First-principles data

We ran HSE on Li5Ni7O12 in C2 and found that its calculated Eg is 1.83 eV. When F6FeSn in No. 2 is calculated with r2SCAN+U, the ⟨μ_spin(Fe)⟩ including induced moments is 4 Bohr magnetons. We ran r²SCAN on AuMgYZn in No. 216 and found that its imaginary part of the interband dielectric function at 3 eV is 12 and its imaginary part of the interband dielectric function at 5 eV is 5.9. When Ga4Pd3Pt in No. 146 is calculated with r²SCAN, the bulk modulus K is 157 GPa. When Al5Cs3Ga4 in No. 119 is calculated with r2SCAN shifted to the HSE06 gap, the calculated onset energy in excess of the band gap Eg is 0.36 eV, the direct absorption onset at α = 10 μm⁻¹ is 1.23 eV, the α_dir(589 nm) is 57 per μm and the theoretical maximum power conversion efficiency of a 0.5 μm thick solar cell from direct absorption is 4.7 %. We ran r²SCAN on Ag2O7Ru2 in No. 227 and found that its avg. Bader vol. (Ag) is 15.3 Å3, its avg. Bader vol. (Ru) is 9.6 Å3 and its avg. Bader vol. (O) is 11.2 Å3. We ran r²SCAN on CaMg3Zn3 in No. 176 and found that its average Ca Bader charge is 1.32 e, its average Mg Bader charge is 1.20 e and its average Zn Bader charge is -1.64 e. When MnPO4 in Pnma is calculated with r2SCAN+U (remark: elastically unstable), the volumetric mass density is 3.76 g/cc. Measurements on it find a density of 3.4 g/cm³ (purpurite).